DFT results

Crystal	Symmetry	System	Functional	Remark	Result
amorphous TiO2 surface with an OH density of 4.1 nm⁻²	-	reaction [C5H5N]H* + HfCl4 → [C5H5N]HfCl3* + HCl at a full inhibitor layer of pyridine (bound by pyridine + H* → C5H6N*; 1.4 per nm²), 1.46 nm² cell	r²SCAN+rVV10	not checked against measurements; one patch of a glass that a learned potential made; the reference layer relaxed to a lower form	reaction energy (from the separated reactants to the separated products) -1.14 eV
amorphous SiO2 with 4.1 OH per nm²	-	reaction O-H* + Ru(dmpd)2 → O-Ru(dmpd)* + Hdmpd (Ru(dmpd)2 = bis(2,4-dimethylpentadienyl)ruthenium) at a full inhibitor layer of (dimethylamino)trimethylsilane (bound by SiMe3(NMe2) + H* → SiC3H9* + C2H7N; 2.8 per nm²), 1.45 nm² cell, gas at 10 Pa	transition-state theory on ωB97M-V//r²SCAN+rVV10	not checked against measurements; from a constrained structure, not a true saddle; one patch of a glass that a learned potential made; the slab has a lower form; with estimated vibrations	Arrhenius activation energy of the reaction from the adsorbed state (250 °C) 3.11 eV; log10 of the rate constant of the reaction from the adsorbed state in s⁻¹ (250 °C) -16.4; log10 of the reaction probability per collision (250 °C) -29.6
gaseous Mo(OiPr)4	-	-	ωB97M-V//PBE0-D3(BJ)	a ground state's spin is unsure	ground-state spin multiplicity 3
intermediate in the aqueous cleavage of the Zn-O bond of Zn(OH)(H2O)2-OIn(OH)2(H2O) (a cluster model of an oxide of In, Ga, Zn or Sn, such as IGZO or ITO) by H3PO4	-	3 further explicit waters, etchant at 1 mol/L, a path on which the metal first binds the new group; at this point: with the bond whole and a new group other than water on the metal	ωB97M-V/SMD//B3LYP-D4	-	Zn-O Wiberg bond order (bond to the leaving group) 0.17; intrinsic atomic orbital charge on the central Zn 1.57 e; intrinsic atomic orbital charge on the leaving O -1.03 e
amorphous phase of InGaZnO4 (270 K/ps quench)	-	O atom (bonded to 1 In, 2 Ga and 1 Zn; 2.40 Å from the defect) at an O vacancy (charge +2; the missing O was bonded to 1 Ga and 2 Zn; nearest metals Ga at 2.0 Å, Ga at 3.0 Å, Zn at 3.0 Å, Zn at 3.0 Å and Ga at 3.1 Å)	LAK on r²SCAN geometries	such values missed their lab check; a learned potential made the glass; includes a lasting rearrangement of the glass	quadrupole coupling C_Q of ¹⁷O -3.82 MHz
MoTe2 (2H polytype, P63/mmc) containing 4.1×10²⁰ Ta atoms per cm³ on 3.12% of its Mo lattice sites	-	bulk layered crystal, periodic array of neutral dopants, at the undoped r2SCAN+rVV10 lattice, no spin-orbit coupling	r²SCAN on r²SCAN+rVV10 geometries	the same calculation in HSE06 missed its lab check	theoretical change in the band gap on doping (between the host-like band edges) -0.017 eV
AlHCl2 adsorbed on Al-terminated Al3Ta(110)	-	-	r²SCAN+rVV10//rev-vdW-DF2	the same calculation in rev-vdW-DF2 missed its lab check on binding energies	harmonic free energy of adsorption at 10 Pa (200 °C) -1.08 eV; harmonic free energy of adsorption at 10 Pa (300 °C) -0.82 eV; harmonic free energy of adsorption at 10 Pa (400 °C) -0.56 eV
amorphous Si3N4 surface with 4.3 NH2 nm⁻² and 4.3 NH nm⁻²	-	trimethylamine adsorbed, 1.16 nm² cell	r²SCAN+rVV10	one patch of a glass that a learned potential made; the slab has a lower form	change in the cell's dipole moment on adsorption (positive if its positive end points outward) 0.03 e Å; zero-point correction to the adsorption energy 0.04 eV; harmonic entropy of adsorption (250 °C, 1 bar) -144 J/(mol K)
half-monolayer (2×1) phase of O in triply coordinated sites on Mo(110)	-	F atom (bonded to Mo; F-Mo 1.84 Å; one of 2 alike) of intact adsorbed MoF6, coverage 0.89 per nm²	r²SCAN on r²SCAN+rVV10 geometries	partly dissociated, with a bond stretched by over 18%; at best metastable, as a reacted form is lower; a bond of the surface opens	Bader charge of F (ground state) -0.58 e; Bader charge of F (with the core hole, counting its charge) 0.03 e; adsorbate's gain of Bader electrons with the core hole (which overstates the charge transfer) 0.79; range of the initial-state F 1s shifts over the like atoms (highest less lowest) 0.36 eV
dissociation of adsorbed CH2CHCH2 into adsorbed CH2CCH2 and H on Cu(111)	-	-	harmonic transition-state theory on optB88-vdW//rev-vdW-DF2	the same calculation in rev-vdW-DF2 missed its lab check on barriers	log10 of the forward rate constant in s⁻¹ (200 °C) -2.9; log10 of the forward rate constant in s⁻¹ (300 °C) -0.1; log10 of the forward rate constant in s⁻¹ (400 °C) 1.9; log10 of the backward rate constant in s⁻¹ (300 °C, per site at unit coverages) 8.0
thermal ALD of Rh on Rh(111) from Rh(CH2CHCH2)3, then N2H4	-	doses: 10 Pa for 2 s then 100 Pa for 10 s, with 5 s purges	a mean-field microkinetic model on rev-vdW-DF2 (worse than guessing on published processes)	this model missed its lab check; the model has no sink for the precursor's carbon, so any that stays limits growth; the precursor may go on decomposing, so the real window may end far lower; the film may be impure	lowest temperature of the ALD window (scanned from 50 to 400 °C) 250 °C
diamond cubic silicon	-	In(Si)–V(Si) center, charge -2, spin 1/2, about C2h symmetry, nucleus: Si with 4 Si at 2.36 to 2.38 Å, 3.94 Å from the atom with the most spin, mean of 4 alike	DD-PBE0 on HSE06 geometries	the isotropic part lacks core polarization	isotropic ²⁹Si hyperfine coupling a -8.95 MHz; axial ²⁹Si hyperfine coupling b (A∥ = a + 2b) -1.33 MHz
gas-phase reaction CuCl(NH3) → CuCl + NH3	-	-	ωB97M-V//PBE0-D3(BJ)	this method missed its lab check	bond dissociation enthalpy at 298 K 167.3 kJ/mol; Gibbs energy of reaction at 298 K and 1 bar 126 kJ/mol; Gibbs energy of reaction at 500 K and 1 bar 98 kJ/mol; Gibbs energy of reaction at 700 K and 1 bar 70 kJ/mol
one Pt atom on free-standing monolayer 1T-HfS2 with two S vacancies, one in each face and as close as they can be	-	where it lands	r²SCAN+rVV10	-	Bader charge of Pt -1.00 e; Hirshfeld moment of Pt 0.00 μB; net spin moment 0 μB; shortest Pt-Hf distance 2.61 Å
bare Mo(110) versus amorphous Si3N4 with 4.3 NH2 and 4.3 NH per nm²	-	initial uptake of MoCl5 after the inhibitor butyl(dimethylamino)dimethylsilane (100 Pa; a layer with a one-molecule gap in each cell wherever it stays), precursor at 10 Pa	transition-state theory on optB88-vdW//r²SCAN+rVV10 (no better than guessing on published processes)	r2SCAN+rVV10 missed its lab check on sticking probabilities; first steps on ideal surfaces, not a film's selectivity; one patch of a glass that a learned potential made; the slab has a lower form; this approach missed its lab check on selectivity; uptake on Mo(110) is rough; uptake on Si3N4 may be too high	log10 of the uptake rate on Mo(110) over that on Si3N4 (250 °C) 0.0; log10 of the uptake rate on Mo(110) over that on Si3N4 (400 °C) 0.0; log10 of the uptake rate on Mo(110) over that on Si3N4 (550 °C) 0.4
S-for-Mo substitution at the (112)[1-10] symmetric tilt grain boundary in MoSi2 with the C11b structure	-	substituting on the most compressed Mo site, one solute atom per 0.82 nm²	r2SCAN meta-GGA	not checked against measurements; the solute relaxes over 1 Å off that site	segregation energy from a substitutional site in bulk MoSi2 (negative if bound) -1.21 eV
the reaction SiCl2OC(CH3)(CHC(CH3)(O))* → acac* + SiCl2* on Si-terminated PtSi(011) (axes b < a < c)	-	acac: acetylacetonate	harmonic transition-state theory on optB88-vdW//rev-vdW-DF2	the same calculation in rev-vdW-DF2 missed its lab check on barriers; the barrier may be far too high, as the path may not begin at the reactant's lowest pose	log10 of the forward rate constant in s⁻¹ (200 °C) -2.1; log10 of the forward rate constant in s⁻¹ (300 °C) 0.8; log10 of the forward rate constant in s⁻¹ (400 °C) 2.8; log10 of the backward rate constant in s⁻¹ (300 °C, per site at unit coverages) 6.3
bixbyite In2O3	Ia-3	Ni on In's site, charge 0, spin 1/2, on the In site with 6 O at a mean 2.18 Å, about Ci symmetry, nucleus: O with 3 In at 2.11 to 2.17 Å and 1 Ni at 2.18 Å, 2.18 Å from the atom with the most spin, mean of 2 alike	HSE06 hybrid DFT	-	principal ¹⁷O hyperfine value (smallest in size) -35.9 MHz; principal ¹⁷O hyperfine value (middle in size) -36.0 MHz; principal ¹⁷O hyperfine value (largest in size) -73.5 MHz; core-polarization part of the isotropic ¹⁷O hyperfine coupling 9.87 MHz
reaction MoOCl(g) + e⁻ → MoO(g) + Cl⁻(g)	-	-	r²SCAN-D4//ωB97X-D3(BJ)	not checked against measurements	thermochemical threshold energy at 0 K 1.15 eV
hydroxylated monoclinic HfO2(-111), with 2.3 terminal OH and 2.3 bridging OH per nm²	-	surface O atom (bonded to 2 H and Hf; donating an H bond to O; 0.2 Å above the adsorbate-free surface's top heavy atom) beside intact adsorbed W(CO)6, coverage 0.76 per nm²	r²SCAN ΔSCF on r²SCAN+rVV10 geometries	its lab check passed, but had no case like this; a bond of the surface opens	core-level O 1s binding energy (from the vacuum level of the adsorbate-free surface, calibrated to one measured line) 539.54 eV; core-level O 1s binding-energy shift (relative to the substrate's own line) 4.33 eV; initial-state part of the O 1s shift (relative to the substrate's own line) 2.32 eV; final-state (screening) part of the O 1s shift (relative to the substrate's own line) 2.01 eV
α-Al2O3 (0001), clean surface	-	etch step *AlCl + HCl(g) → *AlCl-Cl + H (on 1 O) (HCl splitting its H-Cl bond; once the site has reacted with 1 HCl), 1.37 nm² cell	r²SCAN+rVV10	-	Bader charge of the reacting O atom at the transition state -1.65 e; Bader charge of the reacting Al atom at the transition state 2.56 e; Bader charge of the reacting Cl atom at the transition state -0.57 e; Bader charge of the reacting H atom at the transition state 0.48 e
W(110) (clean surface)	-	reaction Hf(NEtMe)4 → Hf(NEtMe)3* + NEtMe* (Hf(NEtMe)4 = tetrakis(ethylmethylamido)hafnium) at a full inhibitor layer of butylphosphonic acid (bound by BuPO3H2 → PC4H10O3* + ½ H2; 5.4 per nm²), 1.48 nm² cell, gas at 10 Pa	transition-state theory on optB88-vdW//r²SCAN+rVV10	not checked against measurements; a surface atom is drawn up, over an unknown barrier; from a constrained structure, not a true saddle; its electronic state is in doubt; the inhibitors move aside, over an unknown barrier; the top may be a constrained point on the way into the layer; with estimated vibrations	log10 of the rate constant of the reaction from the adsorbed state in s⁻¹ (250 °C) -79.7
surface reaction NO(ads) → N(ads) + O(ads) on Ru(0001)	-	-	optB88-vdW//rev-vdW-DF2	not checked against measurements	reaction energy (each species adsorbed separately) -2.36 eV
one V atom on ideal, vacancy-free freestanding monolayer graphene	-	-	rev-vdW-DF2 on r²SCAN+rVV10 geometries	the same calculation in r2SCAN+rVV10 missed its lab check	binding energy (at its deepest site, against the free atom, positive if bound) 1.26 eV; energy relative to the free atom (at the transition state for passing through) 4.90 eV